Task: estimate the r2SCAN+U+rVV10 shifted to the HSE06 gap result for MnPO₃F·2H₂O (space group P1̄, No. 2).
Answer: lowest photon energy with direct absorption coefficient α_dir ≥ 1 μm⁻¹ 6.47 eV, calculated onset energy in excess of the band gap Eg 1.09 eV, lowest photon energy with direct absorption coefficient α_dir ≥ 10 μm⁻¹ 8.31 eV, optical absorption coefficient for vertical transitions at a wavelength of 589 nm 0.00 per μm and limiting efficiency of a 0.5-micrometre-thick solar cell based on the direct absorption spectrum 0.0 %

Task: estimate the r2SCAN result for AuTiS2 (space group R-3m).
Answer: average Bader volume per Au atom 24.1 Å3, average Bader volume per Ti atom 9.1 Å3 and average Bader volume per S atom 21.1 Å3